According to DFT-r2SCAN, a 2D sheet of Hf2SiAsTe2 (remark: doubtful) has a density of states within about 0.4 eV of the Fermi level of 0.232 states/eV per atom.
According to r²SCAN+SOC, the (010) surface of Sr2PtZn (P2_1/m) (6.6 Å slab) has a calculated band gap of 0.00 eV.
According to OFR2, MgYAgCu (F-43m) has a density of states within about 0.4 eV of the Fermi level of 0.650 states/eV per atom.
At the DFT-HSE06 level, the (010) surface of La2In (Pnma) (11.1 Å slab) shows a work function of 3.11 eV.
At the DFT-r2SCAN level, a C_i^{0} center in W4Ir5Zn (P4/mmm) (40-atom simulation cell) shows a largest shift of a host atom of 0.158 Å.
At the r²SCANh level, a neutral H vacancy (site 2 of 2) in H2CuSeO5 (P-1) (36-atom cell) shows a calculated gap between filled and empty levels of 1.408 eV, a net spin moment of the cell of 3 μB and a largest spin moment on one atom of 0.884 μB.
At the mBEEF level, an Ag_Sn center in chalcopyrite cadmium tin arsenide (1 out of 8) (remark: doubtful: it includes the strain energy of another functional's geometry) shows a substitution energy of 2.11 eV.
According to DFT-PBEsol, BaSr2Si3O9 (R3m) has a volume of 11.1 Å³/atom.